SrAgBiSe3 in P2_1/m, No. 11, (010) face, 8.4 Å film
functional: r2SCAN+D3(BJ)
E_vac − E_CBM: 3.76 eV

W3MoS4Te4, free-standing 2D crystal
functional: r²SCAN
E_vac − E_CBM: 3.85 eV

Cs2SrZn2Se4 in C2/m, No. 12, (010) face, 4.2 Å film
functional: WC
E_vac − E_CBM: 2.48 eV

polonium in Pm-3m, No. 221, (311) face, 6.0 Å film
functional: HSE06
remark: doubtful
E_vac − E_CBM: 4.72 eV

BaCaZnBi2 in Cmc2_1, No. 36, (100) face, 4.8 Å film
functional: PBEsol
E_vac − E_CBM: 2.59 eV

ZrPt2S2Se4 in Cm, No. 8, free-standing 2D crystal, 2 layers
functional: HSE06+D3
remark: doubtful
E_vac − E_CBM: 4.66 eV

Ga3Al2As2Sb3 in I-4m2, No. 119, (100) face, 8.4 Å film
functional: PBEsol+D3(BJ)
remark: doubtful: the cells may differ in a second way, such as a distortion that only some of them made, so their differences needn't come from the stated change
E_vac − E_CBM: 3.94 eV

Li2PtBr6 in P-31m, sheet, 1 layer
functional: HSE06+D3
E_vac − E_CBM: 4.76 eV

CsLuTe2 in R-3m, No. 166, (11-20) face, 6.6 Å film
functional: EV93
E_vac − E_CBM: 2.20 eV

NaMg2InSe4 in I-42m, No. 121, (100) face, 9.4 Å film
functional: HSE06
E_vac − E_CBM: 3.89 eV

β-tellurium monoiodide, free-standing 2D crystal, 2 layers
functional: revTPSS
E_vac − E_CBM: 4.83 eV

GaAl4AsSb4 in Imm2, (100) surface, 6.4 Å film
functional: r²SCAN
E_vac − E_CBM: 4.83 eV

Al2O3 in Cmc21, (100) surface, 19.4 Å film
functional: HSE06
E_vac − E_CBM: 6.34 eV
experimental value: Al2O3 (phase not stated): electron affinity 1 eV

brookite (titanium dioxide), (010) face, 4.6 Å film
functional: r²SCAN
E_vac − E_CBM: 4.67 eV
experimental value: TiO2 (phase not stated): electron affinity 4.1 eV (from conduction band minimum versus vacuum)

In2GaPSb2 in I-4m2, No. 119, (100) face, 10.9 Å film
functional: r²SCAN
E_vac − E_CBM: 4.01 eV

SiGe in Pnnm, No. 58, (100) face, 11.1 Å film, hydrogen-capped
functional: r²SCAN
E_vac − E_CBM: 3.57 eV

lead(II) oxide in P2_12_12_1, No. 19, (100) face, 7.9 Å film
functional: HSE06
E_vac − E_CBM: 2.52 eV

Zn3Se2Te in P6_3mc, No. 186, (10-10) face, 10.6 Å film
functional: LDA
E_vac − E_CBM: 3.99 eV

ZrSeTe in P6_3mc, No. 186, free-standing 2D crystal, 3 layers
functional: r²SCAN
E_vac − E_CBM: 4.96 eV

MgHfAs2 in R3m, No. 160, (11-20) face, 5.7 Å film
functional: HSE06
E_vac − E_CBM: 4.37 eV

KAuSe in Cmcm, No. 63, (100) face, 9.7 Å film
functional: LDA
E_vac − E_CBM: 3.06 eV

ScSH in P-6m2, (11-20) surface, 6.9 Å film
functional: WC
E_vac − E_CBM: 3.68 eV

K2HOBr in P2_1/m, No. 11, (100) face, 12.6 Å film
functional: r²SCAN
E_vac − E_CBM: 0.67 eV

LaTaN2O in Pbcm, No. 57, (010) face, 8.4 Å film
functional: PBEsol
E_vac − E_CBM: 3.43 eV